DFT results

DFT (PBE) gives La₂HgPbSi₂ (Imm2) (-0.75% [100] uniaxial strain) a N(E) within ~0.2 eV of E_F of 0.385 states/eV per atom. DFT (PBE) gives ordered Nb₀.₅Ta₀.₅TiSi₂ (Pmmm) (under 16 GPa) a N(E) within ~0.2 eV of E_F of 0.517 states/eV per atom. r2SCAN meta-GGA predicts that GaAlO₃ (Pm3̄m) has a N(E) within ~0.2 eV of E_F of 0.361 states/eV per atom. AM05 gives α-WSi₂ a N(E) within ~0.2 eV of E_F of 0.083 states/eV per atom.